HSE06 gives a defect pair of an O-site vacancy and the H interstitial (V_O–Hᵢ) in α-quartz SiO₂ (#154) (charge 0, spin 1/2, about C1 symmetry, nucleus: O with 2 Si at 1.61 Å, 2.94 Å from the atom with the most spin) (remark: this charge is never the stable one) a p-orbital spin population in the atom's PAW sphere of 0.031 electrons.
HSE06 predicts that a Na-on-Hf substitution (Na_Hf) in monoclinic HfO₂ (#14) (charge -2, spin 1/2, about C1 symmetry, nucleus: O with 2 Hf at 2.04 to 2.10 Å, 1 O at 2.15 Å and 1 Na at 2.36 Å, with the most spin) (remark: this charge is never the stable one) has a p-orbital spin population in the atom's PAW sphere of 0.590 electrons.
HSE06 predicts that a Zn-on-Al substitution (Zn_Al) in α-Al₂O₃ (#167) (charge 0, spin 1/2, about C1 symmetry, nucleus: O with 3 Al at 1.85 to 1.96 Å and 1 Zn at 1.92 Å, 3.94 Å from the atom with the most spin) has a p-orbital spin population in the atom's PAW sphere of 0.151 electrons.